Calculated properties

HISS gives Ca₃Y(101) surface (P4/nmm, #129) (11.1 Å slab) (remark: doubtful: it includes the strain energy of another functional's geometry) a surface formation energy of 0.61 J/m^2.

r²SCAN+D3(BJ)-ATM predicts that ScHfTaO₆(100) surface (P4₂nm, #102) (7.2 Å slab) has a surface formation energy of 1.53 J/m^2.

PET-OMAD-S (machine-learned potential) predicts that GaAl₄N₂As₃(112̄0) surface (R3m, #160) (3.7 Å slab) (remark: doubtful: the cells may differ in a second way, such as a distortion that only some of them made, so their differences needn't come from the stated change) has a surface formation energy of 0.20 J/m^2.

HSE gives the (100) surface of LaPt2Zn2 (I4/mmm) (6.0 Å film) (remark: doubtful: it includes the strain energy of another functional's geometry) a surface formation energy of 1.19 J/m^2.